Calculated properties

Task: estimate the RPBE//rev-vdW-DF2 result for the decomposition of surface-bound CHCO to surface-bound CHC and oxygen adatom on W(110).
Answer: activation barrier from the adsorbed reactant 0.91 eV